Relaxed structures from a DFT study of Hf on Al's site near the interface of amorphous HfO2 on amorphous Al2O3

They can include metastable forms and reference structures, such as a clean host or a free molecule. Learned potentials proposed many of the starting structures, and made any amorphous part.

A periodic cell (Al51Hf41O158, charge -1), relaxed in HSE06:
250
Lattice="11 0 0 0 11 0 0 0 23.3476" pbc="T T T"
Al 7.798 5.755 -0.002
Al 3.325 7.157 0.006
O 0.771 4.518 0.163
Hf 0.055 6.545 0.273
Hf 1.206 9.493 0.298
Hf 4.706 2.273 0.419
O 2.421 0.168 0.491
O 9.677 3.078 0.51
O 3.76 5.449 0.519
O 7.133 7.277 0.609
Hf 8.169 1.84 0.805
Hf 4.496 9.989 0.964
O 1.762 7.618 1.124
Hf 8.057 8.959 1.077
O 10.009 8.177 1.165
O 4.42 7.798 1.336
O 8.569 10.981 1.461
O 0.979 1.941 1.637
O 7.449 4.987 1.583
O 6.285 9.816 1.801
O 5.03 3.728 1.922
Hf 5.328 5.783 1.85
O 4.376 1.113 1.983
O 10.155 5.589 2.004
Hf 0.047 3.749 2.164
O 0.817 9.886 2.285
O 7 1.754 2.556
O 3.37 9.894 2.607
Hf 2.262 0.675 2.707
Hf 2.871 7.943 3.036
O 1.596 4.41 3.075
Hf 10.611 8.383 3.155
O 8.386 9.045 3.164
Hf 8.418 5.257 3.325
O 3.872 6.23 3.344
Hf 7.28 10.896 3.373
O 9.493 3.47 3.541
O 6.562 6.441 3.472
Hf 5.197 2.578 3.621
O 1.11 7.209 3.593
O 3.362 1.788 4.065
O 9.389 6.959 4.15
O 6.995 3.951 4.277
O 8.877 0.565 4.436
O 1.104 0.86 4.351
O 4.442 4.181 4.566
Hf 2.537 5.107 4.659
Hf 7.423 7.915 4.695
O 6.317 9.707 4.751
O 3.155 8.46 4.914
O 6.361 1.48 5.016
Hf 8.266 2.493 5.014
O 10.695 9.151 4.99
Hf 10.636 0.107 5.457
Hf 5.723 5.511 5.503
O 1.735 3.47 5.563
O 7.746 5.975 5.66
O 5.685 7.504 5.79
O 4.037 0.156 6.013
Hf 2.497 1.551 5.988
O 1.333 6.194 6.004
Hf 4.551 9.193 6.023
Hf 10.47 7.184 6.13
O 10.148 2.051 6.237
O 10.052 5.087 6.222
O 8.501 8.518 6.222
O 3.782 5.585 6.576
O 4.126 2.692 6.728
O 1.277 10.992 6.711
O 7.977 3.192 6.823
Hf 0.478 3.873 7.072
Hf 5.446 1.174 7.185
O 9.726 10.614 7.343
O 7.498 0.768 7.417
O 6.228 5.043 7.433
O 0.766 8.254 7.397
Hf 8.358 5.113 7.487
Hf 7.8 9.776 7.53
Hf 2.356 6.903 7.733
O 5.758 9.991 7.654
O 3.601 8.589 7.82
O 1.565 2.26 7.875
O 9.534 6.915 7.895
Hf 9.129 1.738 8.11
Hf 4.494 4.202 8.11
O 1.535 5.036 8.276
Hf 0.552 10.055 8.343
O 9.869 3.652 8.45
O 3.947 0.705 8.614
O 5.69 2.606 8.658
O 10.628 0.815 9.344
O 3.95 5.976 9.262
O 8.207 9.154 9.315
Hf 4.226 9.818 9.403
O 3.234 3.523 9.539
O 8.327 5.569 9.564
O 2.085 10.419 9.613
Hf 2.411 1.647 9.677
O 1.644 7.104 9.689
O 8.002 2.337 9.758
Hf 9.369 7.429 9.914
O 10.716 9.134 10.014
O 5.686 8.442 10.102
Hf 2.057 5.02 10.276
O 5.857 10.986 10.348
Hf 9.134 3.896 10.466
Hf 5.86 2.092 10.612
O 0.051 4.513 10.665
Hf 4.583 6.958 10.893
O 5.618 4.06 10.985
O 3.379 8.637 11
Hf 7.159 9.629 11.072
O 3.888 1.593 11.204
Hf 10.448 0.28 11.299
Hf 1.286 8.374 11.305
O 10.658 6.974 11.389
O 1.346 1.322 11.53
O 8.188 7.846 11.453
O 8.472 0.069 11.704
O 9.836 2.32 11.662
O 3.065 6.038 11.958
Hf 0.711 3.203 12.155
O 8.303 4.617 12.172
Al 6.529 4.753 12.24
O 6.114 6.478 12.177
O 0.289 9.839 12.384
O 6.788 2.122 12.525
Al 2.983 1.293 12.728
Al 8.491 1.468 13.05
Al 7.46 7.381 13.023
O 6.828 9.133 13.039
Al 10.767 6.463 13.059
O 1.252 7.461 13.214
O 0.467 4.855 13.356
O 2.345 10.741 13.44
O 2.276 2.887 13.468
O 4.563 0.696 13.57
O 10.169 0.782 13.577
O 9.042 6.52 13.742
Al 2.837 6.665 13.701
Al 5.95 1.629 14.05
O 6.672 4.504 13.995
O 3.726 8.275 13.993
Al 0.607 10.691 14.026
Al 8.468 4.587 14.051
O 8.947 2.88 14.173
Al 3.815 10.149 14.295
O 7.327 0.564 14.412
O 4.465 5.861 14.442
Al 6.975 9.845 14.654
Al 1.608 4.093 14.794
O 6.801 7.273 14.777
Al 10.398 2.108 14.985
Al 5.011 7.547 15.011
O 0.955 1.173 15.166
Al 5.401 4.576 15.184
O 2.108 5.81 15.158
O 10.926 9.651 15.291
O 5.376 2.728 15.404
O 5.351 9.583 15.354
O 0.003 3.745 15.576
O 8.327 9.175 15.588
O 8.558 5.154 15.836
Al 8.332 7.283 15.801
O 3.359 10.975 15.82
O 2.615 3.247 16.048
Al 2.377 1.411 16.103
O 10.095 7.058 16.226
O 9.645 1.194 16.285
Al 9.413 10.396 16.367
Al 10.367 5.176 16.515
Al 0.143 8.443 16.548
O 4.39 7.314 16.662
O 5.902 4.891 16.899
Al 2.403 6.278 16.871
Al 4.485 10.339 17.051
Al 5.62 2.366 17.191
O 1.72 7.938 17.184
Al 7.689 4.716 17.346
O 7.346 2.881 17.378
O 0.845 5.533 17.42
O 7.466 7.122 17.442
O 5.511 0.692 17.569
Al 8.578 1.647 17.567
O 8.104 10.964 17.629
O 10.41 9.672 17.677
O 2.62 1.595 17.813
Al 2.645 3.427 17.839
Al 5.719 7.595 17.775
O 9.697 4.443 18.024
O 3.287 5.204 18.007
O 5.573 9.294 18.038
O 3.03 10.102 18.195
O 4.518 3.17 18.435
Al 5.006 4.98 18.499
Al 2.192 8.695 18.705
Al 6.858 10.329 18.66
O 1.252 3.55 18.986
O 9.194 2.07 19.138
Al 0.238 5.04 19.067
O 7.668 5.138 19.088
O 5.433 6.598 19.172
Al 2.756 0.521 19.27
Al 8.053 7.015 19.266
Al 10.753 10.382 19.257
O 0.919 0.646 19.546
O 7.655 8.897 19.472
Al 8.879 3.863 19.599
O 9.758 6.971 19.555
O 0.768 9.018 19.72
O 3.128 7.916 19.938
O 1.153 6.277 19.993
O 6.765 0.435 20.128
Al 1.06 2.304 20.212
O 2.807 1.991 20.336
O 5.396 4.461 20.297
Al 4.028 3.221 20.407
O 9.507 10.801 20.402
Al 8.318 1.297 20.529
Al 0.06 7.588 20.484
O 3.838 10.644 20.54
O 10.317 4.251 20.575
Al 2.739 6.311 20.777
O 7.886 3.059 20.862
Al 5.79 6.122 20.989
O 7.319 7.02 21.006
O 3.024 4.537 21.126
Al 4.039 8.887 21.139
Al 7.294 8.76 21.18
Al 5.338 0.309 21.261
O 5.121 2.254 21.423
O 5.707 9.384 21.549
Al 6.434 3.508 21.649
O 4.366 6.969 21.717
O 0.504 2.424 21.905
Al 9.559 10.651 22.144
O 0.113 8.111 22.201
O 8.504 1.035 22.307
Al 10.397 3.88 22.366
O 6.444 5.12 22.403
O 1.964 6.346 22.417
O 8.415 9.333 22.43
O 9.462 5.551 22.734
O 3.159 8.97 22.766
Al 2.517 4.568 22.89
O 0.096 10.968 22.878
O 5.193 0.39 23.033
O 2.844 2.807 23.219
Al 1.362 1.563 23.261
O 6.635 2.741 23.295

A periodic cell (Al52Hf40O158), relaxed in r2SCAN:
250
Lattice="11 0 0 0 11 0 0 0 23.3476" pbc="T T T"
Al 3.347 7.141 0.02
O 0.789 4.497 0.151
Hf 0.084 6.527 0.261
Hf 1.23 9.464 0.304
Hf 4.734 2.272 0.44
O 2.457 0.138 0.523
O 9.7 3.069 0.502
O 3.783 5.434 0.538
O 7.135 7.261 0.621
Hf 8.199 1.834 0.825
Hf 4.517 9.976 0.978
Hf 8.081 8.939 1.085
O 1.784 7.589 1.153
O 10.044 8.179 1.162
O 4.442 7.803 1.344
O 8.597 10.972 1.488
O 0.994 1.911 1.645
O 7.495 4.975 1.566
Hf 5.374 5.795 1.841
O 6.312 9.803 1.807
O 5.078 3.736 1.944
O 4.419 1.121 2.01
O 10.196 5.596 2.01
Hf 0.066 3.728 2.14
O 0.887 9.834 2.319
O 7.055 1.762 2.628
Hf 2.302 0.67 2.724
O 3.447 9.903 2.676
O 1.655 4.396 2.998
Hf 2.889 7.964 3.065
Hf 10.651 8.334 3.15
O 8.412 9.025 3.174
Hf 8.443 5.248 3.301
O 3.909 6.259 3.352
Hf 7.32 10.876 3.364
O 9.515 3.448 3.516
O 6.595 6.439 3.478
Hf 5.219 2.591 3.647
O 1.151 7.151 3.636
O 3.385 1.806 4.078
O 9.39 6.943 4.165
O 7.043 3.991 4.322
O 1.133 0.849 4.364
O 8.872 0.547 4.497
O 4.45 4.195 4.58
Hf 2.539 5.128 4.58
Hf 7.414 7.92 4.714
O 6.328 9.738 4.769
Hf 8.291 2.506 5.028
O 3.122 8.433 4.989
O 10.724 9.157 4.966
O 6.347 1.561 5.132
Hf 10.663 0.11 5.459
O 1.763 3.482 5.498
Hf 5.7 5.527 5.558
O 7.7 6.061 5.772
O 5.651 7.534 5.793
O 4.054 0.206 6.026
Hf 2.506 1.588 6
O 1.277 6.087 6.002
Hf 4.547 9.243 6.029
Hf 10.429 7.183 6.101
O 10.186 2.087 6.202
O 9.984 5.088 6.156
O 8.536 8.578 6.202
O 3.778 5.613 6.606
O 1.305 0.019 6.755
O 4.128 2.74 6.796
O 8.025 3.204 6.863
Hf 0.519 4.02 6.978
Hf 5.472 1.219 7.205
O 0.791 8.244 7.318
O 9.768 10.656 7.387
O 7.538 0.837 7.489
O 6.196 4.992 7.481
Hf 8.343 5.117 7.501
Hf 7.8 9.845 7.5
Hf 2.398 6.939 7.632
O 5.755 10.068 7.667
O 1.563 2.364 7.821
O 3.596 8.649 7.836
O 9.531 6.927 7.874
Hf 9.226 1.802 8.094
Hf 4.483 4.187 8.216
O 1.527 5.143 8.289
Hf 0.557 10.001 8.326
O 10.001 3.739 8.446
O 3.824 0.74 8.625
O 5.671 2.588 8.777
O 3.975 5.98 9.286
O 8.177 9.214 9.281
O 10.794 0.897 9.369
Hf 4.177 9.862 9.441
Hf 2.237 1.625 9.592
O 8.369 5.549 9.568
O 1.748 7.187 9.647
O 3.074 3.543 9.668
O 2.028 10.392 9.699
O 8.205 2.422 9.767
Hf 9.304 7.446 9.872
O 10.707 9.04 9.936
O 5.663 8.476 10.077
Hf 2.049 5.203 10.251
O 5.766 0.023 10.398
Hf 9.288 3.911 10.464
Hf 5.637 2.112 10.747
O 0.463 4.109 10.777
Hf 4.588 7.011 10.904
O 5.507 4.102 11.047
Hf 7.149 9.698 11.044
O 3.366 8.677 11.063
O 3.73 1.624 11.221
O 10.661 6.783 11.211
Hf 10.44 0.42 11.329
Hf 1.262 8.407 11.273
O 8.168 7.905 11.428
O 1.241 1.557 11.572
O 8.449 0.155 11.665
O 9.853 2.413 11.859
O 3.025 6.03 11.944
O 8.286 4.642 12.076
Al 6.539 4.795 12.23
O 6.098 6.525 12.158
Al 0.436 3.233 12.323
O 0.208 9.858 12.311
O 6.706 2.121 12.54
Al 2.772 1.368 12.714
Al 10.579 6.465 12.961
Al 7.405 7.463 13.01
O 6.773 9.202 12.995
Al 8.412 1.441 13.118
O 1.138 7.356 13.129
O 10.624 4.718 13.261
O 1.931 3.121 13.351
O 2.259 10.73 13.353
O 10.11 0.732 13.619
O 4.381 0.835 13.63
Al 2.779 6.639 13.676
O 8.959 6.781 13.74
Al 8.67 4.528 13.928
O 6.781 4.586 13.97
O 3.613 8.261 13.979
Al 0.552 10.659 14.011
Al 5.864 1.645 14.074
O 8.868 2.789 14.266
Al 3.719 10.161 14.255
O 7.235 0.552 14.411
O 4.44 5.859 14.423
Al 6.93 9.823 14.659
O 6.726 7.352 14.765
Al 1.649 3.988 14.91
Al 10.364 2.064 15.026
Al 4.943 7.571 14.986
O 0.977 1.195 15.09
Al 5.496 4.635 15.143
O 2.034 5.737 15.09
O 5.273 9.591 15.289
O 10.945 9.629 15.296
O 5.398 2.802 15.378
O 0.028 3.693 15.576
O 8.319 9.182 15.558
Al 8.369 7.258 15.682
O 8.627 5.159 15.754
O 3.226 10.839 15.824
O 2.687 3.139 16.042
Al 2.345 1.314 16.143
O 10.129 7.048 16.202
O 9.698 1.144 16.345
Al 9.399 10.356 16.39
Al 10.393 5.18 16.477
O 4.355 7.306 16.648
Al 0.162 8.422 16.554
Al 2.438 6.26 16.84
O 5.948 4.926 16.878
Al 4.469 10.297 17.014
Al 5.64 2.372 17.146
O 1.741 7.911 17.174
O 7.368 2.881 17.347
Al 7.748 4.735 17.294
O 5.461 0.694 17.442
O 0.884 5.497 17.384
O 7.511 7.089 17.392
Al 8.573 1.627 17.571
O 8.087 10.944 17.626
Al 5.75 7.555 17.722
O 10.407 9.635 17.688
O 2.616 1.544 17.835
Al 2.701 3.376 17.845
O 9.715 4.435 17.989
O 3.327 5.165 17.956
O 5.617 9.268 17.969
O 3.069 10.066 18.224
O 4.551 3.144 18.425
Al 5.052 4.96 18.483
Al 2.221 8.655 18.704
Al 6.888 10.265 18.674
O 1.288 3.525 18.97
Al 0.269 5.013 19.038
O 9.198 2.054 19.137
O 7.686 5.117 19.063
O 5.469 6.591 19.153
Al 8.073 6.982 19.242
Al 2.78 0.481 19.3
Al 10.772 10.353 19.265
O 9.779 6.947 19.54
O 7.672 8.852 19.483
O 0.938 0.615 19.572
Al 8.893 3.849 19.582
O 0.795 8.989 19.717
O 3.159 7.884 19.943
O 1.179 6.248 19.979
O 6.774 0.417 20.11
Al 1.084 2.285 20.21
O 2.836 1.972 20.343
O 5.423 4.445 20.289
Al 4.061 3.2 20.414
O 9.518 10.779 20.406
Al 8.332 1.282 20.536
O 10.345 4.23 20.55
Al 0.08 7.559 20.474
O 3.862 10.62 20.568
Al 2.758 6.287 20.781
O 7.92 3.054 20.881
Al 5.806 6.104 20.985
O 7.355 6.974 21.023
O 3.051 4.514 21.136
Al 7.324 8.715 21.199
Al 4.066 8.858 21.151
Al 5.367 0.29 21.279
O 5.154 2.235 21.435
O 5.74 9.36 21.566
Al 6.46 3.492 21.663
O 4.394 6.953 21.73
O 0.525 2.401 21.906
O 0.139 8.095 22.196
Al 9.585 10.633 22.151
O 8.515 1.011 22.323
Al 10.418 3.861 22.343
O 6.436 5.101 22.422
O 1.988 6.33 22.423
O 8.447 9.305 22.443
O 9.485 5.541 22.721
O 3.169 8.949 22.775
Al 2.543 4.546 22.902
O 0.123 10.954 22.896
O 5.223 0.379 23.055
O 2.867 2.782 23.236
Al 1.385 1.531 23.265
O 6.667 2.73 23.32
Al 7.815 5.753 23.315

A periodic cell (Al103Hf81O316, charge +1), relaxed in HSE06:
500
Lattice="11 11 0 -11 11 0 0 0 23.3476" pbc="T T T"
Al 3.305 7.157 0.029
Al 3.309 18.153 0.011
O 0.752 15.517 0.137
O 0.757 4.511 0.168
Hf 0.046 17.541 0.246
Hf 0.043 6.54 0.259
Hf 1.193 9.486 0.3
Hf 1.183 20.473 0.325
Hf 4.689 13.281 0.409
O -1.328 3.073 0.515
O 3.741 5.449 0.547
O -8.585 11.145 0.547
O 2.408 11.164 0.508
Hf -6.297 13.28 0.455
O -1.332 14.079 0.494
O 3.751 16.449 0.516
O -3.886 7.261 0.596
O 7.142 7.307 0.594
Hf -2.826 12.84 0.827
Hf 8.156 12.848 0.818
Hf -6.515 9.98 0.975
Hf 4.49 9.997 0.98
Hf -2.953 8.935 1.06
Hf 8.07 8.972 1.101
O 1.75 18.592 1.145
O 1.74 7.608 1.152
O -0.994 8.181 1.159
O -0.954 19.22 1.161
O -6.597 7.809 1.337
O 4.404 7.807 1.354
O -2.439 10.977 1.489
O 8.561 10.994 1.491
O -3.557 4.984 1.561
O 0.955 12.934 1.629
O -3.556 16.009 1.569
O 0.976 1.923 1.679
Hf -5.671 5.794 1.831
O -4.712 9.802 1.787
O 6.285 9.827 1.809
Hf 5.314 5.792 1.868
O 5.034 14.735 1.918
O -0.852 5.597 2.006
O -6.619 12.134 2.024
O 4.383 12.121 1.979
O -5.965 14.741 1.97
O -0.839 16.625 2.004
Hf 0.035 3.744 2.148
Hf 0.033 14.75 2.124
O 0.828 9.866 2.3
O 0.881 20.812 2.35
O 3.382 9.905 2.644
O -3.979 12.76 2.638
O 7.023 12.768 2.612
O -7.568 9.911 2.676
Hf -8.71 11.674 2.748
Hf 2.258 11.681 2.701
O 1.619 15.406 2.983
O 1.594 4.407 3.058
Hf 2.849 7.962 3.06
Hf -0.392 8.374 3.149
Hf 2.861 18.979 3.053
O -2.611 9.03 3.154
O 8.38 9.027 3.182
Hf -0.373 19.306 3.158
Hf -2.591 5.266 3.293
Hf -3.686 10.873 3.336
Hf -2.6 16.251 3.294
O 3.884 17.275 3.345
O 3.849 6.242 3.352
Hf 7.285 10.885 3.38
O -1.522 3.47 3.521
O -4.436 6.453 3.467
O -1.52 14.462 3.497
O -4.44 17.439 3.493
Hf 5.189 13.595 3.62
O 1.141 18.14 3.648
O 1.1 7.198 3.653
Hf -5.801 13.595 3.671
O -7.63 12.808 4.112
O 3.361 12.8 4.051
O -1.63 6.961 4.164
O -1.649 17.937 4.176
O 1.104 11.862 4.349
O -3.974 14.994 4.33
O 7 14.987 4.3
O -9.86 11.818 4.409
O -2.164 11.564 4.505
O 8.873 11.552 4.465
O 4.417 15.207 4.536
Hf 2.528 5.106 4.618
O -6.566 15.2 4.618
Hf 2.502 16.14 4.558
Hf -3.592 7.936 4.705
Hf 7.38 7.91 4.723
O -4.694 9.749 4.737
O 6.3 9.717 4.773
O 3.116 8.437 4.967
O -7.878 8.452 4.973
O -0.315 9.174 4.978
Hf -2.713 13.519 5.039
Hf 8.263 13.501 4.994
O -0.305 20.129 4.976
O 6.341 12.524 5.07
O -4.677 12.602 5.183
O 1.745 3.47 5.547
Hf -5.327 5.545 5.482
Hf -0.362 11.135 5.463
Hf 10.64 11.085 5.459
O 1.741 14.499 5.487
Hf -5.317 16.512 5.617
O -3.312 6.049 5.708
O -5.346 7.548 5.783
O 5.622 7.516 5.808
O -3.332 17.054 5.806
O 1.283 6.076 6.041
Hf 4.521 9.223 6.032
Hf -6.45 9.251 6.003
O 4.027 11.188 6.013
Hf -8.512 12.576 6.038
Hf 2.483 12.596 5.963
O 1.255 17.087 6.019
Hf -0.549 7.208 6.104
O -6.954 11.216 6.058
Hf -0.607 18.16 6.109
O -0.848 2.049 6.204
O -1.015 5.103 6.185
O -2.5 8.585 6.21
O 8.496 8.553 6.228
O -0.827 13.103 6.198
O -1.029 16.087 6.155
O 3.752 16.631 6.552
O 3.758 5.589 6.686
O 1.288 11.04 6.735
O 4.123 13.721 6.719
O -2.975 3.209 6.83
O -9.729 10.998 6.802
O -6.903 13.741 6.868
O -2.987 14.195 6.882
Hf 0.502 4.02 7.013
Hf 0.528 15.048 6.987
Hf -5.523 12.238 7.203
Hf 5.44 12.193 7.166
O 0.8 8.247 7.334
O -4.826 5.006 7.405
Hf -2.694 5.146 7.439
O 9.731 10.615 7.378
O -1.236 10.667 7.378
O 7.509 11.793 7.43
O 0.759 19.216 7.352
Hf 7.772 9.797 7.539
Hf -3.181 9.864 7.518
O -3.466 11.847 7.549
O -4.832 15.963 7.523
Hf -2.675 16.095 7.527
Hf 2.395 17.944 7.625
Hf 2.382 6.921 7.694
O 5.732 10.036 7.673
O -5.244 10.08 7.66
O -7.401 8.646 7.817
O 1.593 13.389 7.81
O 1.525 2.348 7.856
O -1.484 6.945 7.87
O 3.594 8.618 7.853
O -1.488 17.897 7.889
Hf 9.173 12.768 8.046
Hf -1.774 12.836 8.126
Hf 4.456 15.191 8.117
Hf 0.577 10.037 8.327
Hf -6.526 15.179 8.3
O 1.561 16.175 8.302
Hf 0.498 20.97 8.336
O 1.425 5.158 8.368
O -0.99 14.795 8.432
O -1.023 3.681 8.465
O 3.845 11.724 8.615
O -7.21 11.721 8.655
O 5.64 13.6 8.682
O -5.344 13.558 8.821
O 3.978 17 9.23
O -2.774 9.249 9.3
O 8.193 9.15 9.314
O -0.275 0.815 9.353
O 3.914 5.957 9.354
Hf -6.754 9.851 9.39
Hf 4.206 9.854 9.437
O -0.201 11.878 9.361
O -2.673 5.573 9.526
Hf -8.769 12.616 9.609
Hf 2.298 12.69 9.597
O 3.191 14.571 9.639
O -2.719 16.509 9.568
O 2.963 3.552 9.728
O 1.737 7.183 9.707
O 2.063 10.358 9.69
O 8.03 13.423 9.667
O 1.758 18.214 9.73
O -9.011 10.332 9.766
O -2.65 13.46 9.821
Hf -1.665 7.483 9.874
O -0.265 9.038 9.907
Hf -1.685 18.31 9.886
O -5.252 8.472 10.015
O -0.256 19.954 10.024
O 5.674 8.434 10.113
Hf 1.954 5.218 10.326
Hf 2.1 16.218 10.26
Hf -1.864 3.906 10.352
O -5.233 11.02 10.393
O 5.861 11.002 10.369
Hf -1.53 14.987 10.507
Hf 5.741 13.12 10.636
O 0.733 14.799 10.58
Hf -6.312 6.986 10.837
Hf -5.383 13.082 10.779
O 0.281 4.175 10.94
Hf 4.581 6.982 10.953
O -7.476 8.709 11.046
Hf -3.824 9.722 11.04
O -5.528 15.086 11.003
O 5.665 15.107 10.989
O -0.523 17.102 11.011
O 3.396 8.669 11.079
Hf 7.16 9.609 11.069
O -7.292 12.624 11.241
O 3.835 12.613 11.174
Hf 1.47 19.602 11.214
O -0.323 6.887 11.277
Hf 1.288 8.504 11.268
Hf 10.438 11.3 11.295
Hf -0.587 11.508 11.328
O -2.806 7.945 11.438
O 1.358 12.412 11.534
O -2.686 18.884 11.51
O 1.2 1.541 11.566
O -1.396 2.265 11.631
O -2.585 11.227 11.675
O 8.482 11.029 11.76
O -0.934 13.477 11.882
O 3.184 17.018 11.907
O 3.003 6.021 12
O -2.614 4.691 12.093
O -4.841 6.52 12.139
O 6.171 6.479 12.126
O -2.704 15.478 12.102
Al -4.38 4.798 12.223
Al 0.767 14.079 12.204
Al -4.443 15.731 12.16
O 0.18 9.93 12.297
O 0.241 20.848 12.372
O 6.752 13.158 12.518
O -4.345 13.126 12.573
Hf 0.099 3.167 12.652
Al 2.906 12.278 12.679
Al -8.22 12.387 12.74
Al -0.281 17.209 12.773
O 1.148 18.308 12.821
Al -0.424 6.69 13.032
Al -3.611 7.518 13.01
O 6.809 9.106 13.028
O -4.235 9.241 12.985
Al 8.424 12.471 13.006
Al -3.494 18.352 13.028
O 0.46 15.64 13.131
O 1.177 7.48 13.177
Al -2.654 12.425 13.175
O 2.195 13.898 13.326
O 2.281 10.698 13.377
O -8.744 10.769 13.392
O -0.674 0.937 13.521
O 1.998 3.046 13.486
O -0.401 4.991 13.478
O -0.972 11.745 13.644
O 4.499 11.698 13.55
O -6.634 11.849 13.648
O -1.912 17.374 13.602
Al 2.799 17.647 13.596
Al 2.786 6.691 13.711
O -2.076 6.901 13.788
O -4.34 15.556 13.932
O -4.167 4.613 13.973
Al -2.303 4.688 13.959
O -7.434 8.292 13.966
O 3.672 8.27 14.002
Al -10.431 10.672 14.041
Al 0.538 10.701 13.999
Al 5.887 12.639 14.019
Al -2.549 15.569 14.01
O -1.847 2.907 14.052
Al -5.169 12.664 14.113
O -2.185 13.844 14.242
Al 3.746 10.142 14.271
Al -7.276 10.183 14.281
O -3.804 11.566 14.441
O 7.309 11.59 14.363
O 4.45 16.898 14.385
O 4.447 5.895 14.468
Al 6.936 9.86 14.625
Al -4.094 9.826 14.664
Al 1.549 15.068 14.668
O 6.81 7.26 14.773
O -4.298 7.417 14.765
Al 1.756 4.009 15.02
Al -6.09 7.604 14.976
Al 4.997 7.579 15.018
Al -0.683 13.113 14.985
O 2.013 16.826 15.025
O 2.07 5.758 15.123
O 0.919 12.225 15.056
Al 5.483 15.663 15.089
Al -0.588 2.057 15.155
Al -5.541 15.644 15.184
O 0.941 1.126 15.282
O -5.751 9.606 15.275
O 5.314 9.578 15.32
O -0.073 9.658 15.285
O 5.368 13.828 15.285
O -0.156 20.65 15.273
O -5.621 13.808 15.422
O -0.073 14.789 15.46
O 0.099 3.68 15.584
O -2.696 9.228 15.575
O 8.254 9.194 15.604
Al -2.642 7.34 15.686
O -2.351 5.156 15.77
O 3.269 10.943 15.788
O -2.495 16.186 15.82
O -7.764 10.851 15.851
Al -2.751 18.317 15.901
O 2.535 14.243 15.967
O 2.742 3.122 16.123
Al 2.316 12.408 16.061
O -0.882 7.083 16.209
Al -8.634 12.306 16.226
O -0.986 18.093 16.239
O -1.332 12.203 16.334
O 9.506 12.166 16.291
Al -1.595 10.407 16.375
Al 9.321 10.373 16.423
Al -0.602 5.216 16.49
Al -0.692 16.193 16.461
Al 0.091 19.454 16.548
O -6.656 7.353 16.63
Al 0.154 8.463 16.555
O 4.357 7.335 16.677
O 5.896 15.938 16.836
Al 2.34 17.278 16.777
Al 2.451 6.296 16.878
O -5.071 15.92 16.913
Al 4.46 10.392 17.022
Al -6.552 10.297 17.052
Al 5.577 13.464 17.084
O 1.679 18.943 17.147
O 1.727 7.939 17.187
Al -5.392 13.367 17.188
Al -3.307 4.8 17.282
O 7.315 13.939 17.299
Al -3.29 15.664 17.344
O 0.898 5.508 17.382
O -3.509 7.076 17.372
O 5.443 11.792 17.374
O -3.669 13.858 17.385
O 0.792 16.539 17.352
O -5.549 11.688 17.478
O -3.591 18.195 17.5
O -2.906 10.966 17.638
Al -2.429 12.642 17.593
Al 8.434 12.633 17.58
Al -5.268 7.571 17.701
O -0.592 9.682 17.675
O 8.037 10.933 17.67
O -0.617 20.697 17.682
Al 5.662 7.635 17.824
O 2.56 12.607 17.767
Al 2.603 14.44 17.769
Al 2.723 3.384 17.914
O -8.361 12.55 17.902
O 3.247 16.22 17.898
O -1.252 4.459 18.002
O 3.326 5.181 17.984
O -5.387 9.278 17.964
O 5.556 9.352 18.049
O -1.35 15.423 17.978
O -7.963 10.071 18.244
O 3.025 10.122 18.186
O 4.475 14.206 18.364
Al 4.96 16.002 18.431
O -6.453 14.158 18.471
Al -5.952 15.977 18.521
Al 2.195 8.712 18.707
Al -4.128 10.296 18.666
Al 2.175 19.657 18.693
Al 6.891 10.244 18.761
O 1.229 14.572 18.942
O 1.293 3.536 18.995
Al 0.268 5.016 19.043
O -3.312 5.141 19.045
Al 0.21 16.059 19.025
O -1.875 2.072 19.105
O -5.574 6.601 19.118
O -3.356 16.124 19.081
O 5.418 6.61 19.209
Al -2.943 7.001 19.242
Al 2.729 11.544 19.245
O -1.829 13.076 19.162
Al -0.256 10.388 19.261
Al -8.239 11.482 19.347
Al -2.977 17.982 19.3
Al -0.25 21.39 19.274
O -3.353 8.87 19.466
O 0.899 11.662 19.537
O -1.259 17.924 19.54
Al -2.117 3.869 19.566
O -1.245 6.981 19.551
O 7.656 8.852 19.556
O -10.08 11.64 19.597
Al -2.135 14.86 19.608
O 0.766 9.025 19.717
O 0.742 20 19.697
O -7.886 7.911 19.945
O 3.122 7.921 19.943
O 1.155 6.269 19.98
O 1.148 17.279 19.955
O -4.251 11.429 20.119
O 6.741 11.442 20.126
Al 1.077 2.309 20.246
Al 1.044 13.332 20.184
O 5.388 15.462 20.243
O 2.796 13.016 20.29
O -5.599 15.459 20.323
O -1.509 10.801 20.404
O 9.492 10.819 20.403
O -8.18 12.983 20.385
Al 4.02 14.238 20.37
Al 0.061 7.587 20.472
O 3.81 10.653 20.542
Al -2.699 12.295 20.549
Al 8.299 12.313 20.538
Al -6.96 14.217 20.457
O -0.684 15.258 20.548
Al 0.039 18.572 20.466
O -0.663 4.211 20.553
O -7.159 10.629 20.584
Al 2.729 6.313 20.793
Al 2.72 17.313 20.772
O -3.101 14.07 20.908
O 7.895 14.081 20.867
Al -5.231 6.111 20.954
Al 5.753 6.112 21.031
O -3.692 6.993 20.989
O 3.024 4.537 21.15
O 3.019 15.545 21.114
O -3.689 17.971 21.061
Al -3.711 8.731 21.178
Al -6.965 8.866 21.155
Al 4.011 8.9 21.153
Al 7.274 8.711 21.262
Al -5.654 11.294 21.291
Al 5.309 11.32 21.259
O 5.103 13.264 21.405
O -5.863 13.251 21.462
O -5.289 9.374 21.564
O 5.688 9.378 21.554
Al 6.423 14.503 21.634
O -6.64 6.97 21.71
O 4.338 6.971 21.741
Al -4.561 14.506 21.692
O 0.507 2.411 21.935
O 0.49 13.423 21.886
Al -1.448 10.642 22.143
Al 9.553 10.662 22.148
O 0.111 8.108 22.195
O 0.095 19.097 22.184
O -2.521 12.014 22.33
O 8.493 12.041 22.318
Al -0.618 14.877 22.339
Al -0.612 3.865 22.357
O -4.591 5.11 22.386
O 1.946 6.342 22.43
O -2.587 9.314 22.425
O 1.951 17.346 22.411
O 8.416 9.341 22.452
O -4.611 16.111 22.454
O -1.548 5.536 22.719
O -1.556 16.547 22.723
O -7.866 8.962 22.778
O 3.135 8.969 22.783
Al 2.507 4.563 22.912
O -10.915 10.958 22.909
O 0.085 10.967 22.883
Al 2.508 15.565 22.88
O 5.166 11.393 23.028
O -5.819 11.391 23.062
O 2.825 13.803 23.21
Al 1.359 1.548 23.298
Al -3.221 5.743 23.308
Al 1.343 12.556 23.251
O -4.363 13.738 23.344
O 6.623 13.733 23.291
O -8.161 13.8 23.253
Al -3.221 16.779 23.321
